Task: estimate the PBEsol on HSE06 geometries result for a pair made of the hydrogen interstitial and oxygen-site fluorine in ZrHfO4 (space group Pc) (polar orthorhombic phase, Hf and Zr in alternate (001) planes, charge +1, spin 1/2, on the O site with 1 Hf and 2 Zr at a mean 2.11 Å, about C1 symmetry, nucleus: Hf with 7 O at 2.04 to 2.27 Å, 3.22 Å from the atom with the most spin) (remark: hardly checked against measurements for such a metal; this charge is never the stable one; the isotropic part lacks core polarization).
Answer: isotropic hyperfine coupling constant of ¹⁷⁷Hf -2.71 MHz and dipolar ¹⁷⁷Hf hyperfine coupling constant T (A∥ = a_iso + 2T) 3.64 MHz

Task: estimate the r2SCAN on HSE06 geometries result for the carbon interstitial in baddeleyite-type HfO2 (charge +1, spin 1/2, about C1 symmetry, nucleus: Hf with 7 O at 2.05 to 2.34 Å and 1 C at 2.32 Å, 2.32 Å from the atom with the most spin) (remark: the isotropic part lacks core polarization).
Answer: isotropic hyperfine coupling constant of ¹⁷⁷Hf -22.9 MHz and dipolar ¹⁷⁷Hf hyperfine coupling constant T (A∥ = a_iso + 2T) -0.88 MHz

Q: What does r2SCAN on HSE06 geometries give for a missing hafnium atom in HfSiO4 (space group I41/amd) (charge -3, spin 1/2, about Cs symmetry, nucleus: Hf with 8 O at 2.11 to 2.26 Å, 4.56 Å from the atom with the most spin) (remark: this charge is never the stable one; the isotropic part lacks core polarization)?
A: The isotropic hyperfine coupling constant of ¹⁷⁷Hf is -1.57 MHz and the dipolar ¹⁷⁷Hf hyperfine coupling constant T (A∥ = a_iso + 2T) is -0.06 MHz.